Computed values

Calculations on a single Hf atom adsorbed on Cu(110) with r2SCAN+rVV10 (remark: the adatom is metastable, as it's lower once it enters or rearranges the surface; the adatom is partly embedded, or the surface buckles under it) yield a d(ad–Cu), shortest, most stable site of 2.53 angstrom, a height h at the preferred adsorption site, above the top atom of the clean surface of 0.90 angstrom, a Bader charge at the preferred adsorption site of 1.33 e and an adatom spin moment magnitude (Hirshfeld) at the preferred adsorption site of 0.00 μB.
Calculations on a germanium–zinc defect pair (Ge(Al)–Zn(Al)) in AlN (aluminum nitride) (lowest-energy structure taken separately for each charge) with HSE06 (remark: the pair may not be bound; not checked against measurements) yield a relaxation volume in charge state -2 with the Fermi level at the valence band maximum of 13.7 Å³, a relaxation volume (charge state -2, electron reservoir at the CBM) of -0.3 Å³, a gradient of formation energy against tensile biaxial strain, (001) plane, charge -2, p-type limit (EF at VBM) of -342 meV/%, a strain sensitivity of the defect formation energy under [100] uniaxial tensile stress, signed minimum over orientations (q = -2, Fermi level at VBM) of -126 meV/% and a maximum strain derivative of the defect formation energy over orientations, uniaxial tension along [100], charge state -2, Fermi level at the VBM of -116 meV/%.
Calculations on the etch step *In + *OH + HF(g) + NH3(g) → *In-F + H2O(g) + NH3(g) (HF turning OH into H2O, with NH3 as the proton's relay) on hydroxylated bixbyite In2O3(111), with 3.4 bridging OH per nm² (1.78 nm² cell) with r2SCAN+rVV10 (remark: not checked against measurements; a better way to the gas may need less; a higher saddle may lie on the way; includes a rearrangement after desorption; the barrier may be largely the molecule's release from another site; the saddle covers only a later part of the step) yield a maximum energy increase from any state to any later state along the reaction path, counting desorption of 2.04 eV.
Calculations on one He atom on free-standing graphene with a divacancy rebuilt as three pentagons and three heptagons with transition-state theory on r2SCAN+rVV10 (remark: not checked against measurements; rough, by a factor of ten or more; no tunnelling) yield a base-10 logarithm of the membrane-crossing rate per opening in s⁻¹ from the gas phase at 1 bar and 25 °C of -76.1, a log10(A/s⁻¹) for barrier crossing through the sheet, per pore, from the gas at 1 bar and 25 °C of 4.4, a base-10 logarithm of the membrane-crossing rate per opening in s⁻¹ from the gas phase at 1 bar and 400 °C of -30.1 and a log10(A/s⁻¹) for barrier crossing through the sheet, per pore, from the gas at 1 bar and 400 °C of 5.5.
Calculations on MgZnO2 (Pmc21) with In on 12.5% of the Zn sites (2.6×10²¹ cm⁻³) (ordered alloy, periodic array of neutral dopants, at the undoped r2SCAN lattice, no spin-orbit coupling) with TASK on r2SCAN geometries (remark: not checked against measurements) yield a height of the Fermi level above the conduction band bottom for rigid-band doping of the pure crystal to the same free-electron density of 1.484 eV and a g(EF) of the undoped host in the rigid-band model at equal electron concentration of 3.4e+21 per eV per cm³.
With HSEsol, we obtain for Ca on La's site in rhombohedral LaAlO3 (R-3c) (in its lowest form at each charge) (remark: rough, as the host's stress is far from linear; the supercell may bias an open shell's anisotropy; not checked against measurements) a minimum principal component of the elastic dipole tensor for q = 0 (positive = expansive) of -9.1 eV, a P2 (q = 0), elastic dipole tensor eigenvalue with P1 ≤ P2 ≤ P3 (positive for expansion) of -0.8 eV and a maximum eigenvalue of the elastic dipole tensor Pij for q = 0 (positive = expansive) of 2.7 eV.
Calculations on Ru-site Sn in amorphous Ru70Ta30 (mean value over the sites sampled) with r²SCAN (remark: a learned potential made the glass) yield an electrons lost by Sn according to Bader charge analysis of 0.23 e, a volume of the Bader basin of Sn of 16.5 Å³, a local moment on the Sn atom of 0 μB and a shortest Sn–X distance (X = any atom) of 2.62 angstrom.
With harmonic transition-state theory on RPBE//rev-vdW-DF2, we obtain for the reaction SiHCH3* → SiCH3* + H* on Ni/Si-terminated NiSi(010) (axes b < a < c) (remark: no saddle was found on the path) a 200 °C forward rate constant, log10(k/s⁻¹) of 11.8, a 300 °C forward rate constant, log10(k/s⁻¹) of 12.1, a 400 °C forward rate constant, log10(k/s⁻¹) of 12.4 and a log10 of the site-normalized backward rate constant in s⁻¹ at unit coverages, 300 °C of 10.1.
Calculations on gaseous Y(iPr-fmd)3 (name: tris(N,N'-diisopropylformamidinato)yttrium) with PBE0-D3(BJ)//ωB97X-D3(BJ) (remark: not checked against measurements) yield a vertical IP of 6.84 eV and an ionization energy (adiabatic) of 6.66 eV.
Calculations on an O atom (bonded to 1 In and 3 Zn at 1.90 to 2.11 Å) in amorphous In-Zn oxide (In:Zn = 1:2) (defect-free, quenched sample 3) with HSE06 on r2SCAN geometries (remark: such values missed their lab check; a learned potential made the glass; the sign means little, as η is near 1) yield a ¹⁷O quadrupole coupling C_Q (eQV_zz/h) of -2.73 MHz.
With r²SCAN, we obtain for the boron interstitial in W (tungsten) (Pm-3n) (minimum-energy position, CN = 7 (B–W), via dissociation of B2H6 into dissolved B and free H2) (remark: this method missed its lab check on heats of solution) a solution energy E_sol excluding zero-point energy of 2.01 eV and a solution energy E_sol including zero-point energy of 1.69 eV.
Calculations on the P recoil in InP (indium phosphide) (F-43m) (PKA coordinated by 4 In, 144-atom supercell, 0 K, recoil direction [0.17 -1 0.01], 48° from the direction to a bonded neighbor, impact parameter 1.7 Å with the In atom 4.6 Å ahead, single trajectory, PKA energy 15.7 eV) with r2SCAN molecular dynamics yield a final N_vac(In) of 0.00, a final N_vac(P) of 1, a number of displaced atoms remaining (interstitial, off-site or antisite) of 3, a number of atoms relocated to another lattice site of their own species of 0.00 and a final displacement of the primary knock-on atom of 4.1 angstrom.